Computed values

| compound | case | functional | remark | result |
|---|---|---|---|---|
| amorphous Al$_{2}$SiO$_{5}$ network | reaction Al-O + H2 → Al-H + H-O of one molecule with one Al-O bond, one representative bond, d(Al–O) = 1.74 Å, forming ∠Al–O–Al = 100° and 129°, attacked Al bound to 4 O, leaving O to 3 Al | r2SCAN+rVV10 | a learned potential made the glass | ΔE$_{ZPE}$ (free gas + empty glass → pre-reactive complex) 0.21 eV |
| amorphous GeSe | reaction Ge-Se + H2 → Ge-H + H-Se of one molecule with one Ge-Se bond, at one 2.38 Å bond picked as typical, with the attacked Ge bonded to 2 Se and 2 Ge, and the leaving Se to 2 Ge at an angle of 105° to the bond | r2SCAN+rVV10 | a learned potential made the glass | ΔE$_{ZPE}$ (free gas + empty glass → pre-reactive complex) 0.12 eV; ZPE-corrected minus uncorrected reaction energy (both measured from the free gas and the empty glass) 0.13 eV |
| amorphous ZrO$_{2}$ network | reaction Zr-O + H2S → Zr-SH + H-O of one molecule with one Zr-O bond, at one 2.23 Å bond chosen for a low-lying TS, where the attacked Zr has 6 O neighbors and the leaving O has 4 Zr, at 96°, 100° and 121° to the bond | r2SCAN+rVV10 | a learned potential made the glass; other bonds change too | ΔE$_{ZPE}$ (free gas + empty glass → pre-reactive complex) 0.14 eV |
| amorphous SiBCN (hydrogen content 8 at.%, cell composition Si$_{28}$B$_{24}$N$_{54}$C$_{8}$H$_{10}$) | reaction Si-C + CH3OH → Si-OCH3 + H-C of one molecule with one Si-C bond, one bond chosen as representative, 1.9 Å long, coordination 3 N + 1 C at the attacked Si and 2 B + 2 Si at the leaving C, angles to the bond at that C 99°, 107°, 119° | r2SCAN+rVV10 | the glass is a bond-switching model; other bonds change too; this glass's gap and easiest reactions may be those of defects | ΔE$_{ZPE}$ (free gas + empty glass → pre-reactive complex) 0.05 eV |
| amorphous Si2N2O | reaction Si-O + H2S → Si-SH + H-O of one molecule with one Si-O bond, at one 1.63 Å bond picked for a low transition state, with the attacked Si bonded to 3 O and 1 N, and the leaving O to 2 Si at an angle of 122° to the bond | r2SCAN+rVV10 | a learned potential made the glass | ΔE$_{ZPE}$ (free gas + empty glass → pre-reactive complex) 0.09 eV |